Computed values

At the HSE06-D3(BJ) level, the band of the O-H stretch of weakly hydrogen-bonded OH bonded to Si (2 modes per cell) at the reacting site after the step O-H* + SiMe3(NMe2) → O-SiMe3* + HNMe2 on alpha-cristobalite SiO2 (101) surface carrying 4.9 × 10¹⁴ single silanols/cm² (A_cell = 1.6 nm²) (remark: the product may have lower forms) shows an average bond length for the stretching mode of 0.960 Å.
According to DFT-PBEsol, the band of the antisymmetric Si-Cl stretch of Cl bonded to Hf and Si (mixed with the antisymmetric Hf-O stretch of O bonded to three Hf and Si; one mode per cell) at the reacting site after the step O-H* + Si2Cl6 → O-Si(SiCl3)Cl2* + HCl (SiCl3 = trichlorosilyl) on hydroxyl-terminated monoclinic HfO2(-111) with 2.3 terminal and 2.3 bridged OH per nm² (A_cell = 1.3 nm²) (remark: the product may have lower forms) has an average bond length for the stretching mode of 2.230 Å.
According to DFT-PBEsol, the band of the C-H stretch of CH3 bonded to O (the highest in wavenumber of 3 such; one mode per cell) at the reacting site before the step OMe* + H* → MeOH (earlier: MeOH dissociates at a bond to H) on adsorbate-free Ir(111) (A_cell = 1.0 nm²) has an average bond length for the stretching mode of 1.110 Å.
At the rev-vdW-DF2 level, the band of the Ge-O stretch of O bonded to Ge and Mo (one mode per cell) at the reacting site after the step MoO2Cl* → MoO2* + Cl* (earlier: MoO2Cl2 dissociates at its bond to Cl) on clean p(2×2)-reconstructed Ge(100) surface with asymmetric dimers (A_cell = 1.3 nm²) (remark: the product may have lower forms) shows an average bond length for the stretching mode of 1.906 Å.
According to DFT-PBEsol, the band of the C-C stretch of C bonded to three C and Mo (mixed with the bend of CH bonded to two C and three Mo; one mode per cell) at the reacting site after the step Pt(MeCp)Me3 → Pt(MeCp)Me2* + Me* on adsorbate-free Mo(110) (A_cell = 1.1 nm²) (remark: other bonds also changed, which the equation doesn't show; the product may have lower forms) has an average bond length for the stretching mode of 1.501 Å.
At the rev-vdW-DF2 level, the band of the symmetric C-H stretch of CH3 bonded to Si (3 modes per cell) at the reacting site after the step O-H* + SiMe3(NMe2) → O-SiMe3* + HNMe2 on Si0.5Ge0.5(100) surface with OH on the dimer Si and H on the dimer Ge, in a zigzag pattern along each row (A_cell = 1.2 nm²) (remark: one random arrangement of the alloy; the product may have lower forms) shows an average bond length for the stretching mode of 1.104 Å.
According to DFT-PBEsol, the band of the C-H stretch of CH2 bonded to C and N (the 4th highest in wavenumber of 4 such; one mode per cell) at the reacting site after the step Si-H* + Hf(NEt2)4 → Si-Hf(NEt2)3* + HNEt2 on Si(100)-(2×1) with the dangling bond of each dimer atom saturated by H (A_cell = 1.2 nm²) (remark: the product may have lower forms) has an average bond length for the stretching mode of 1.128 Å.
According to DFT-PBEsol, the band of the Rh-C stretch of CH2 bonded to C and Rh (one mode per cell) at the reacting site after the step ZnEt2 → ZnEt* + Et* on adsorbate-free Rh(111) (A_cell = 1.0 nm²) (remark: the product may have lower forms) has an average bond length for the stretching mode of 2.075 Å.